MgYb₃ in #221 by r2SCAN+rVV10 -> density 7.30 g/cm³, cohesive energy 2.16 eV/atom, states at Fermi level 1.39 per eV per atom
SnKP in #156 by r2SCAN -> density 3.50 g/cm³, energy above competing phases 12 meV/atom, cohesive energy 2.94 eV/atom
NaKH₂ in #141 by r2SCAN+rVV10 -> density 1.48 g/cm³, cohesive energy 1.95 eV/atom
tin(II) fluoride in #90 by r2SCAN -> density 4.16 g/cm³, cohesive energy 4.00 eV/atom; vs experiment: SnF2 (C2/c): density = 4.85 g/cm³ (293 K), cohesive energy = 3.81 eV per atom (heats of formation)
WZr₂C₂P in #160 by r2SCAN -> density 8.44 g/cm³, cohesive energy 6.96 eV/atom, states at Fermi level 0.314 per eV per atom
Ga₂IrPa in #63 by r2SCAN -> density 12.93 g/cm³, energy above competing phases 56 meV/atom, cohesive energy 5.50 eV/atom, states at Fermi level 0.29 per eV per atom
ThLuAsS in #160 by r2SCAN -> density 9.21 g/cm³, energy above competing phases 56 meV/atom, cohesive energy 5.85 eV/atom, states at Fermi level 0.50 per eV per atom
Ca2LaPd2 in R-3 by r2SCAN -> density 5.30 g/cm³, energy above competing phases 22 meV/atom, cohesive energy 3.90 eV/atom, states at Fermi level 0.66 per eV per atom
CsCl-type rhodium monosilicide by PBEsol -> density 8.50 g/cm³, states at Fermi level 1.02 per eV per atom; vs experiment: density = 8.4 g/cm³ (B2, X-ray density)
Pb₃AgBa in #107 by LDA -> density 9.68 g/cm³, states at Fermi level 0.33 per eV per atom
Li2SnF4 in C2/m by r2SCAN -> density 3.99 g/cm³, energy above competing phases 67 meV/atom, cohesive energy 4.19 eV/atom
Ti₂CN in #141 by r2SCAN -> density 5.14 g/cm³, energy above competing phases -5 meV/atom, states at Fermi level 0.31 per eV per atom